{"compound": "RuNbO4", "space_group": "Cmmm", "method": "DFT (PBE)", "net magnetization [Bohr magnetons per atom]": 0.2}
{"compound": "manganese arsenide", "space_group": "P63/mmc", "system": "using the MnSb cell parameters", "method": "r2SCAN meta-GGA", "net magnetization [Bohr magnetons per atom]": 2.0, "lab value": "unstrained MnAs (phase not stated): saturation moment per atom = 1.7 μB (extrapolated to 50 at.% As and 0 K)"}